Task: estimate the DFT-PBEsol result for AgAlAs2P2 (space group No. 5) (P = 1.5 GPa).
Answer: a-axis length 10.14 angstrom, b 4.289 angstrom, c 7.053 angstrom, D_calc 4.836 g/cc, mean NN distance 2.361 angstrom and shortest Al–X distance (X in the first shell) 2.390 angstrom

Q: What does DFT-PBEsol give for Sr2ZrNbO6 (space group No. 123)?
A: The a-axis length is 4.074 angstrom, the c is 8.164 angstrom, the D_calc is 5.581 g/cc, the mean NN distance is 2.193 angstrom, the shortest Zr–X distance (X in the first shell) is 2.037 angstrom and the longest Zr–neighbour distance in the first coordination sphere is 2.084 angstrom.